Relaxed structures from a DFT study of Zr on Si's site at the 90° Shockley partial in Si (Fd-3m)

They can include metastable forms and reference structures, such as a clean host or a free molecule. Learned potentials proposed many of the starting structures, and made any amorphous part.

The defect in the dipole's cell (Si575Zr, charge +1, net moment 0.2 μB), relaxed in r2SCAN:
576
Lattice="18.8602 -18.9094 0.0129 21.0645 18.9094 -0.0214 0 0 15.3992" pbc="T T T"
Si 21.82 -15.35 0.015
Si 21.731 -12.991 0.012
Si 17.273 -12.218 0.009
Si 23.919 -12.16 0.013
Si 10.541 -9.874 0.011
Si 17.255 -9.851 0.01
Si 23.901 -9.817 0.012
Si 19.483 -9.061 0.011
Si 19.522 -6.7 0.015
Si 26.14 -6.694 0.01
Si 8.265 -5.884 0.007
Si 15.072 -5.908 0.007
Si 21.751 -5.906 0.015
Si 28.356 -5.941 0.03
Si 34.877 -3.737 0.018
Si 28.413 -3.6 0.043
Si 15.173 -3.54 0.008
Si 21.861 -3.548 0.02
Si 3.688 -2.756 0.012
Si 17.448 -2.766 0.012
Si 24.092 -2.747 0.021
Si 17.741 -0.415 0.021
Si 24.329 -0.395 0.024
Si 1.081 0.392 0.013
Si 19.979 0.39 0.009
Si 26.571 0.401 0.01
Si 20.252 2.741 0.016
Si 26.939 2.743 0.027
Si 33.97 2.661 -0.007
Si 7.335 2.791 0.001
Si 13.74 2.888 0.021
Si 22.495 3.545 0.02
Si 15.95 3.595 0.013
Si 16.015 5.93 0.012
Si 22.611 5.904 0.011
Si 29.322 5.864 0.035
Si 31.582 6.631 -0.005
Si 18.227 6.696 0.006
Si 24.851 6.689 0.017
Si 18.257 9.041 0.003
Si 11.645 9.062 -0.008
Si 24.891 9.054 0.005
Si 13.854 9.814 0.018
Si 20.462 9.84 -0.002
Si 27.125 9.836 0.012
Si 20.434 12.196 -0.01
Si 27.107 12.21 -0.003
Si 16.066 12.861 0.008
Si 22.641 12.993 -0.01
Si 22.545 15.352 -0.018
Si 30.634 -2.898 0.111
Si 3.347 -0.398 0.072
Si 7.628 0.427 0.069
Si 29.24 3.482 0.071
Si 13.85 12.148 0.051
Si 13.349 0.605 0.269
Si 30.985 -0.624 0.579
Si 11.133 0.613 1.259
Si 33.338 -0.578 1.516
Si 11.726 -3.43 1.807
Si 10.572 2.864 1.762
Si 16.3 -16.159 1.918
Si 18.506 -15.354 1.93
Si 18.41 -12.996 1.931
Si 25.02 -12.957 1.924
Si 13.885 -12.268 1.928
Si 20.62 -12.203 1.934
Si 13.889 -9.874 1.925
Si 20.595 -9.846 1.934
Si 27.19 -9.815 1.912
Si 16.129 -9.073 1.937
Si 29.411 -9.095 1.93
Si 9.429 -9.043 1.94
Si 22.805 -9.044 1.938
Si 29.414 -6.774 1.941
Si 16.169 -6.696 1.943
Si 22.84 -6.693 1.94
Si 9.44 -6.639 1.927
Si 18.417 -5.916 1.942
Si 25.057 -5.908 1.935
Si 11.692 -5.831 1.868
Si 18.524 -3.552 1.95
Si 25.152 -3.556 1.941
Si 4.841 -3.531 1.942
Si 33.756 -2.871 1.871
Si 20.774 -2.758 1.946
Si 14.064 -2.709 1.913
Si 27.557 -0.416 1.945
Si 23.248 0.406 1.942
Si 37.711 0.394 1.878
Si 16.963 2.744 1.943
Si 4.069 2.761 1.929
Si 32.712 3.377 1.914
Si 19.187 3.535 1.944
Si 6.222 3.609 1.904
Si 12.707 3.724 1.925
Si 32.705 5.793 1.91
Si 19.297 5.89 1.934
Si 25.964 5.898 1.946
Si 12.731 6.032 1.934
Si 14.948 6.727 1.935
Si 21.517 6.693 1.936
Si 8.34 6.77 1.865
Si 28.259 9.047 1.942
Si 14.959 9.055 1.941
Si 21.559 9.053 1.928
Si 17.169 9.808 1.939
Si 23.781 9.849 1.928
Si 17.15 12.142 1.943
Si 23.763 12.213 1.919
Si 19.328 12.976 1.917
Si 25.985 13.013 1.922
Si 19.234 15.329 1.905
Si 21.415 16.14 1.907
Si 21.084 18.497 1.909
Si 31.611 -6.013 2.006
Si 27.371 -2.78 1.965
Si 7.065 -2.706 1.953
Si 14.53 -0.379 2.016
Si 21.005 -0.403 1.955
Si 4.478 0.415 1.992
Si 16.75 0.39 1.972
Si 30.358 2.655 2.008
Si 23.583 2.753 1.951
Si 25.861 3.53 1.967
Si 28.225 6.655 1.972
Si 31.598 -3.684 2.067
Si 6.791 -0.34 2.104
Si 29.763 0.352 2.313
Si 11.235 -0.345 3.467
Si 34.242 0.337 3.592
Si 36.561 -0.422 3.737
Si 9.463 3.683 3.698
Si 15.055 -13.019 3.849
Si 26.09 -9.069 3.845
Si 12.777 -9.04 3.844
Si 12.797 -6.639 3.825
Si 34.818 -3.599 3.836
Si 10.666 -2.653 3.755
Si 1.103 0.404 3.83
Si 33.973 2.697 3.807
Si 13.68 2.777 3.833
Si 36.199 3.523 3.819
Si 9.445 6.008 3.768
Si 31.601 6.631 3.847
Si 20.429 12.187 3.842
Si 27.151 12.263 3.844
Si 16.029 12.958 3.84
Si 22.632 12.985 3.841
Si 22.533 15.342 3.831
Si 18.116 16.144 3.812
Si 19.633 -16.148 3.857
Si 21.823 -15.345 3.864
Si 21.726 -12.993 3.86
Si 17.28 -12.222 3.856
Si 23.921 -12.196 3.859
Si 10.546 -9.874 3.859
Si 17.26 -9.855 3.858
Si 23.889 -9.851 3.86
Si 19.486 -9.066 3.86
Si 19.526 -6.705 3.863
Si 26.099 -6.741 3.859
Si 28.315 -6.038 3.86
Si 15.059 -5.879 3.867
Si 21.751 -5.909 3.865
Si 8.329 -5.804 3.862
Si 28.338 -3.73 3.872
Si 21.859 -3.553 3.866
Si 15.134 -3.502 3.876
Si 8.318 -3.388 3.853
Si 3.667 -2.762 3.857
Si 17.428 -2.753 3.879
Si 24.085 -2.759 3.866
Si 3.335 -0.404 3.862
Si 17.711 -0.401 3.943
Si 24.285 -0.403 3.866
Si 13.433 0.419 3.91
Si 19.972 0.39 3.911
Si 26.501 0.376 3.85
Si 20.257 2.741 3.872
Si 26.967 2.708 3.896
Si 7.287 2.893 3.857
Si 15.898 3.541 3.862
Si 22.499 3.547 3.874
Si 29.346 5.828 3.908
Si 15.992 5.891 3.859
Si 22.618 5.91 3.862
Si 18.21 6.664 3.861
Si 24.859 6.703 3.864
Si 11.64 6.77 3.855
Si 18.25 9.011 3.856
Si 11.641 9.09 3.862
Si 24.907 9.075 3.853
Si 13.862 9.807 3.87
Si 20.452 9.83 3.852
Si 27.146 9.876 3.856
Si 13.854 12.131 3.894
Si 30.475 -2.873 3.998
Si 29.307 3.426 3.967
Si 7.699 0.603 4.122
Si 29.906 -0.627 4.503
Si 9.903 0.605 5.124
Si 27.712 -0.607 5.574
Si 33.443 -0.43 5.634
Si 10.439 2.85 5.63
Si 11.717 -3.44 5.741
Si 33.72 -2.795 5.747
Si 37.689 0.391 5.672
Si 8.352 6.749 5.719
Si 17.133 12.152 5.748
Si 19.227 15.342 5.74
Si 21.413 16.147 5.748
Si 21.097 18.508 5.721
Si 16.287 -16.161 5.772
Si 18.497 -15.363 5.784
Si 18.404 -13.003 5.786
Si 25.016 -12.944 5.799
Si 13.937 -12.214 5.778
Si 20.615 -12.212 5.788
Si 20.587 -9.855 5.789
Si 13.915 -9.838 5.768
Si 27.194 -9.827 5.766
Si 16.151 -9.055 5.782
Si 22.796 -9.061 5.785
Si 29.402 -9.065 5.797
Si 9.432 -9.05 5.787
Si 16.187 -6.687 5.782
Si 22.825 -6.713 5.792
Si 29.406 -6.742 5.806
Si 9.44 -6.648 5.784
Si 31.615 -6.01 5.824
Si 18.433 -5.912 5.789
Si 25.036 -5.941 5.787
Si 11.688 -5.838 5.764
Si 18.544 -3.552 5.792
Si 25.103 -3.604 5.796
Si 4.825 -3.544 5.775
Si 27.313 -2.892 5.783
Si 20.797 -2.756 5.798
Si 7.036 -2.706 5.769
Si 14.025 -2.704 5.825
Si 21.069 -0.406 5.818
Si 4.312 0.408 5.818
Si 23.306 0.403 5.816
Si 16.946 2.739 5.795
Si 4.066 2.773 5.781
Si 23.593 2.754 5.797
Si 19.18 3.523 5.793
Si 25.863 3.536 5.799
Si 32.853 3.505 5.772
Si 6.227 3.629 5.801
Si 12.652 3.581 5.759
Si 12.698 5.928 5.768
Si 19.295 5.879 5.785
Si 25.966 5.902 5.788
Si 32.78 5.878 5.766
Si 14.915 6.682 5.782
Si 21.516 6.687 5.785
Si 28.221 6.677 5.8
Si 14.944 9.019 5.787
Si 21.559 9.047 5.775
Si 28.257 9.06 5.78
Si 17.15 9.807 5.765
Si 23.78 9.842 5.776
Si 23.759 12.206 5.765
Si 19.317 12.983 5.757
Si 25.978 13.003 5.766
Si 31.598 -3.688 5.862
Si 6.523 -0.373 5.883
Si 16.588 0.397 5.868
Si 30.627 2.685 5.865
Si 14.265 -0.342 5.959
Si 31.269 0.379 6.08
Si 9.812 -0.376 7.31
Si 34.53 0.367 7.54
Si 34.839 -3.647 7.637
Si 10.415 -2.684 7.597
Si 36.734 -0.417 7.634
Si 26.8 0.343 7.605
Si 9.459 3.676 7.59
Si 9.436 6 7.646
Si 19.621 -16.154 7.716
Si 21.815 -15.352 7.719
Si 15.063 -13.007 7.71
Si 21.728 -12.993 7.716
Si 17.285 -12.211 7.715
Si 23.916 -12.162 7.716
Si 10.552 -9.87 7.714
Si 17.262 -9.843 7.714
Si 23.899 -9.818 7.715
Si 12.788 -9.06 7.697
Si 19.489 -9.057 7.716
Si 26.108 -9.034 7.693
Si 12.821 -6.673 7.676
Si 19.53 -6.694 7.72
Si 26.139 -6.693 7.711
Si 8.266 -5.884 7.707
Si 15.078 -5.903 7.71
Si 21.76 -5.902 7.721
Si 28.353 -5.928 7.73
Si 28.409 -3.584 7.736
Si 8.191 -3.51 7.697
Si 15.178 -3.536 7.712
Si 21.875 -3.541 7.728
Si 3.686 -2.753 7.712
Si 17.455 -2.763 7.718
Si 24.114 -2.748 7.726
Si 17.754 -0.414 7.734
Si 24.477 -0.405 7.679
Si 1.061 0.392 7.72
Si 20.001 0.386 7.731
Si 20.258 2.737 7.719
Si 27.02 2.708 7.682
Si 34.006 2.693 7.698
Si 7.333 2.792 7.702
Si 13.737 2.888 7.721
Si 22.501 3.54 7.72
Si 29.322 3.461 7.717
Si 36.215 3.535 7.696
Si 15.946 3.597 7.714
Si 16.012 5.932 7.71
Si 22.614 5.901 7.711
Si 29.355 5.85 7.705
Si 31.61 6.637 7.695
Si 11.641 6.745 7.688
Si 18.225 6.695 7.701
Si 24.854 6.686 7.711
Si 18.257 9.038 7.689
Si 11.642 9.07 7.698
Si 24.893 9.053 7.702
Si 13.859 9.804 7.71
Si 20.459 9.845 7.695
Si 27.126 9.84 7.705
Si 13.851 12.131 7.724
Si 20.432 12.202 7.683
Si 27.107 12.213 7.694
Si 16.041 12.925 7.664
Si 22.638 12.998 7.687
Si 22.542 15.357 7.679
Si 18.128 16.129 7.661
Si 30.625 -2.866 7.821
Si 3.335 -0.397 7.775
Si 7.627 0.428 7.77
Si 13.344 0.606 7.97
Si 31.207 -0.617 8.224
Si 11.13 0.613 8.959
Si 33.381 -0.607 9.313
Si 11.725 -3.43 9.507
Si 10.57 2.864 9.462
Si 16.29 -16.173 9.644
Si 18.497 -15.36 9.644
Si 18.406 -13.001 9.64
Si 25.02 -12.955 9.626
Si 13.889 -12.269 9.636
Si 20.618 -12.204 9.64
Si 13.893 -9.874 9.63
Si 20.598 -9.844 9.639
Si 27.19 -9.81 9.615
Si 16.132 -9.072 9.641
Si 29.405 -9.078 9.637
Si 9.432 -9.044 9.639
Si 22.81 -9.038 9.642
Si 29.412 -6.752 9.648
Si 16.175 -6.694 9.646
Si 22.853 -6.685 9.645
Si 9.44 -6.64 9.628
Si 18.424 -5.912 9.646
Si 25.072 -5.894 9.64
Si 11.693 -5.83 9.57
Si 4.837 -3.532 9.641
Si 33.794 -2.902 9.57
Si 14.063 -2.708 9.614
Si 23.381 0.389 9.626
Si 37.667 0.375 9.622
Si 16.962 2.748 9.642
Si 23.615 2.744 9.632
Si 4.068 2.762 9.631
Si 32.734 3.363 9.632
Si 19.188 3.538 9.641
Si 25.894 3.507 9.619
Si 6.221 3.61 9.606
Si 12.705 3.725 9.625
Si 32.719 5.784 9.618
Si 19.296 5.893 9.63
Si 25.978 5.882 9.624
Si 12.73 6.033 9.633
Si 14.947 6.729 9.635
Si 21.517 6.695 9.631
Si 28.234 6.656 9.638
Si 8.339 6.774 9.568
Si 28.262 9.047 9.626
Si 14.959 9.055 9.638
Si 21.558 9.055 9.623
Si 17.167 9.813 9.612
Si 23.781 9.849 9.623
Si 17.146 12.147 9.588
Si 23.761 12.214 9.616
Si 19.325 12.98 9.608
Si 25.984 13.012 9.62
Si 19.229 15.333 9.591
Si 21.411 16.143 9.602
Si 21.056 18.497 9.619
Si 31.626 -6.051 9.683
Si 31.646 -3.742 9.715
Si 18.537 -3.547 9.654
Si 25.182 -3.54 9.653
Si 20.794 -2.754 9.652
Si 27.408 -2.764 9.673
Si 7.063 -2.706 9.653
Si 14.528 -0.379 9.715
Si 21.09 -0.404 9.652
Si 27.682 -0.413 9.652
Si 4.473 0.414 9.693
Si 16.746 0.393 9.671
Si 30.381 2.7 9.691
Si 6.788 -0.34 9.803
Si 29.891 0.389 9.827
Si 11.233 -0.346 11.165
Si 9.463 3.683 11.397
Si 12.773 -9.043 11.545
Si 26.11 -9.034 11.548
Si 12.796 -6.641 11.525
Si 34.886 -3.698 11.481
Si 10.664 -2.653 11.454
Si 36.48 -0.44 11.487
Si 34.08 0.162 11.49
Si 1.096 0.4 11.532
Si 33.909 2.57 11.548
Si 13.68 2.777 11.531
Si 36.14 3.462 11.539
Si 9.446 6.008 11.467
Si 31.594 6.625 11.545
Si 24.866 6.693 11.546
Si 18.246 9.022 11.543
Si 24.909 9.067 11.543
Si 20.451 9.831 11.547
Si 27.147 9.868 11.548
Si 20.424 12.187 11.536
Si 27.149 12.258 11.541
Si 16.06 12.89 11.518
Si 22.629 12.983 11.538
Si 22.526 15.34 11.529
Si 18.141 16.143 11.514
Si 19.637 -16.149 11.562
Si 21.826 -15.341 11.567
Si 15.026 -13.066 11.558
Si 21.733 -12.986 11.563
Si 17.256 -12.244 11.562
Si 23.928 -12.181 11.56
Si 10.546 -9.878 11.56
Si 17.252 -9.872 11.561
Si 23.907 -9.83 11.562
Si 19.481 -9.071 11.562
Si 19.531 -6.707 11.565
Si 26.14 -6.693 11.565
Si 15.057 -5.88 11.566
Si 21.761 -5.902 11.567
Si 28.356 -5.944 11.575
Si 8.327 -5.805 11.56
Si 28.436 -3.607 11.597
Si 15.134 -3.502 11.575
Si 21.882 -3.544 11.572
Si 8.315 -3.39 11.551
Si 3.662 -2.766 11.557
Si 17.428 -2.751 11.575
Si 30.636 -2.84 11.636
Si 24.119 -2.741 11.575
Si 3.33 -0.407 11.562
Si 17.724 -0.401 11.63
Si 24.408 -0.392 11.592
Si 13.429 0.42 11.607
Si 19.994 0.39 11.585
Si 26.671 0.398 11.601
Si 20.266 2.743 11.562
Si 26.964 2.745 11.582
Si 7.289 2.893 11.557
Si 15.897 3.545 11.562
Si 22.513 3.542 11.554
Si 29.262 3.488 11.621
Si 15.992 5.897 11.56
Si 22.623 5.906 11.552
Si 29.332 5.866 11.588
Si 18.209 6.674 11.554
Si 11.64 6.77 11.554
Si 11.641 9.09 11.559
Si 13.863 9.802 11.573
Si 13.864 12.124 11.588
Si 30.901 -0.504 11.718
Si 7.7 0.603 11.82
Si 9.904 0.604 12.823
Si 10.44 2.849 13.329
Si 11.715 -3.441 13.439
Si 37.686 0.363 13.37
Si 8.357 6.756 13.416
Si 19.228 15.328 13.446
Si 21.099 18.502 13.427
Si 16.279 -16.185 13.472
Si 18.489 -15.369 13.483
Si 18.402 -13.007 13.485
Si 25.022 -12.939 13.497
Si 13.883 -12.27 13.477
Si 20.615 -12.207 13.487
Si 13.889 -9.877 13.467
Si 20.595 -9.846 13.488
Si 27.204 -9.817 13.463
Si 9.427 -9.05 13.484
Si 16.13 -9.079 13.48
Si 29.412 -9.053 13.492
Si 22.808 -9.041 13.484
Si 16.176 -6.704 13.479
Si 22.85 -6.686 13.491
Si 29.425 -6.724 13.503
Si 9.437 -6.649 13.482
Si 31.642 -6.003 13.529
Si 18.423 -5.921 13.485
Si 25.07 -5.891 13.489
Si 11.685 -5.838 13.462
Si 31.705 -3.674 13.548
Si 18.538 -3.559 13.487
Si 4.824 -3.549 13.473
Si 25.173 -3.537 13.502
Si 33.942 -2.96 13.458
Si 20.79 -2.757 13.49
Si 27.405 -2.772 13.515
Si 7.034 -2.708 13.467
Si 14.023 -2.703 13.522
Si 21.065 -0.405 13.497
Si 4.317 0.408 13.513
Si 23.3 0.408 13.49
Si 16.95 2.741 13.489
Si 4.073 2.774 13.479
Si 23.583 2.759 13.493
Si 32.729 3.379 13.478
Si 19.184 3.529 13.484
Si 25.847 3.549 13.496
Si 6.232 3.633 13.5
Si 12.654 3.579 13.458
Si 32.708 5.794 13.471
Si 12.7 5.924 13.465
Si 19.295 5.888 13.48
Si 25.957 5.911 13.486
Si 14.915 6.684 13.486
Si 21.519 6.685 13.478
Si 28.211 6.68 13.502
Si 14.944 9.023 13.495
Si 21.559 9.046 13.471
Si 28.252 9.061 13.482
Si 17.156 9.794 13.471
Si 23.782 9.836 13.471
Si 17.143 12.133 13.458
Si 23.757 12.201 13.462
Si 19.323 12.973 13.461
Si 25.977 12.996 13.464
Si 21.414 16.141 13.454
Zr 32.626 -0.722 13.639
Si 6.525 -0.375 13.58
Si 27.724 -0.43 13.561
Si 16.588 0.398 13.553
Si 30.389 2.669 13.566
Si 14.266 -0.341 13.652
Si 29.995 0.326 13.829
Si 9.813 -0.376 15.01
Si 34.532 0.355 15.157
Si 10.415 -2.684 15.296
Si 36.725 -0.435 15.332
Si 9.46 3.675 15.288
Si 9.438 5.999 15.343
Si 19.629 -16.155 15.408
Si 15.048 -13.021 15.402
Si 12.778 -9.068 15.393
Si 26.11 -9.034 15.389
Si 12.816 -6.679 15.372
Si 8.191 -3.51 15.395
Si 36.187 3.521 15.378
Si 11.644 6.738 15.384
Si 18.137 16.114 15.379
